Calculated properties

Q: What does r2SCAN+U+rVV10 give for pyrochroite manganese dihydroxide?
A: The G is 33 GPa and the modulus of elasticity in tension is 83 GPa.